Calculated properties

compound & space group & system & method & surface energy [J/m2] \\
\hline
vacancy-ordered double perovskite Cs2TeCl6 & Fm-3m & (111) surface, 6.0 Å film & SevenNet-l3i5 (machine-learned potential) & 0.0 \\
HfZr2N3 & C2/m & (010) surface, 4.8 Å film & MACE-MPA-0 (machine-learned potential) & 2.6 \\
(100) magnesium metasilicate surface & No. 12 & 10.4 Å thick film & rigid-ion Morse (force field) & 1.2 \\
(100) AsNa surface & No. 19 & 8.9 Å thick film & DFT (PBEsol) & 0.5 \\